Simulation summary

[DFT-r2SCAN] TiV3O in P4/nmm, #129: density = 6.06 g cm⁻³, cohesive energy Ec = 5.44 eV per atom, electronic density of states at the Fermi level N(EF) = 1.02 per eV per atom
[DFT-r2SCAN] Be2ZnAs2 in P-4m2, #115: density = 4.63 g cm⁻³, formation energy ΔEcp relative to the most competing phases = 24 meV per atom, cohesive energy Ec = 3.13 eV per atom, electronic density of states at the Fermi level N(EF) = 0.04 per eV per atom
[DFT-r2SCAN] LiH in P6_3/mmc, #194: density = 0.71 g cm⁻³, formation energy ΔEcp relative to the most competing phases = 23 meV per atom, cohesive energy Ec = 2.40 eV per atom; vs experimental value: LiH (Fm-3m): density = 0.78 g/cm³ (288 to 293 K), cohesive energy = 467.56 kJ/mol (298.15 K, atomisation enthalpy at 298 K)
[DFT-r2SCAN] MgSc3N3 in I-43m, #217: density = 3.67 g cm⁻³, formation energy ΔEcp relative to the most competing phases = 169 meV per atom, cohesive energy Ec = 5.72 eV per atom, electronic density of states at the Fermi level N(EF) = 0.16 per eV per atom
[r²SCAN+rVV10] Ge13Te10S3 in R3, #146: density = 5.69 g cm⁻³, formation energy ΔEcp relative to the most competing phases = 61 meV per atom, cohesive energy Ec = 3.41 eV per atom
[DFT-r2SCAN] Dy2YPbB in P4/mmm, #123: density = 8.27 g cm⁻³, formation energy ΔEcp relative to the most competing phases = 39 meV per atom, electronic density of states at the Fermi level N(EF) = 0.25 per eV per atom
[DFT-r2SCAN] InS in Fm-3m, #225: density = 5.45 g cm⁻³, formation energy ΔEcp relative to the most competing phases = 167 meV per atom, cohesive energy Ec = 3.20 eV per atom, electronic density of states at the Fermi level N(EF) = 0.51 per eV per atom; vs experimental value: InS (Pnnm): density = 5.18 g/cm³
[DFT-r2SCAN] scrutinyite-type SnO2: density = 7.03 g cm⁻³, formation energy ΔEcp relative to the most competing phases = 17 meV per atom, cohesive energy Ec = 4.83 eV per atom; vs experimental value: SnO2 (cassiterite, P42/mnm): density = 7 g/cm³ (synthetic); SnO2 (tetragonal, P42/mnm): cohesive energy = 1370 kJ/mol (atomization energy at 0 K)
[r²SCAN+U] Rh2O3(II)-type Cr2O3: density = 5.36 g cm⁻³, formation energy ΔEcp relative to the most competing phases = 50 meV per atom; vs experimental value: Cr2O3 (eskolaite, R-3c): density = 5.21 g/cm³ (298 K)
[DFT-r2SCAN] BeAu2SiSe4 in I-4, #82: density = 7.04 g cm⁻³, formation energy ΔEcp relative to the most competing phases = 153 meV per atom, cohesive energy Ec = 3.49 eV per atom
[DFT-r2SCAN] Si3(BO3)4 in I-43d, #220: density = 2.02 g cm⁻³, formation energy ΔEcp relative to the most competing phases = 28 meV per atom, cohesive energy Ec = 6.58 eV per atom
[rev-vdW-DF2] BiAuS2 in P3m1, #156: density = 8.04 g cm⁻³, formation energy ΔEcp relative to the most competing phases = 159 meV per atom
[DFT-r2SCAN] K2NaTlZn6O8 in P1: density = 5.28 g cm⁻³
[DFT-r2SCAN] NdB2C in P4_2/mbc, #135: density = 6.25 g cm⁻³, formation energy ΔEcp relative to the most competing phases = 52 meV per atom, electronic density of states at the Fermi level N(EF) = 0.18 per eV per atom
[DFT-r2SCAN] Mg2CdAs2 in I4_1/acd, #142: density = 4.24 g cm⁻³, formation energy ΔEcp relative to the most competing phases = 15 meV per atom, cohesive energy Ec = 2.62 eV per atom
[r²SCAN+U] LuAlMoO6 in Pna2_1, #33: density = 6.79 g cm⁻³, formation energy ΔEcp relative to the most competing phases = 16 meV per atom